Calculated properties

| crystal | case | method | net spin on the atom (in its Voronoi cell) [electrons] | net s spin on the atom (in its PAW sphere) [electrons] | net p spin on the atom (in its PAW sphere) [electrons] | net d spin on the atom (in its PAW sphere) [electrons] |
|---|---|---|---|---|---|---|
| m-HfO2 | defect pair of a missing oxygen atom and hafnium-site zirconium, charge +1, spin 1/2, on the O site with 3 Hf at a mean 2.08 Å, about C1 symmetry, nucleus: Hf with 6 O at 2.03 to 2.16 Å, 4.1 Å from the atom with the most spin | DFT-HSE06 | 0.169 | 0.003 | 0.005 | 0.052 |